Computed values

Zr3C (R-3c, #167) was studied in HSE06, where its density of states within about 0.2 eV of the Fermi level equals 0.596 states/eV per atom.
CsCaSb (P4/nmm, #129) (at the lattice parameters of CsSrSb) was studied in DD-RSH-CAM, where its computed smallest direct gap equals 2.138 eV.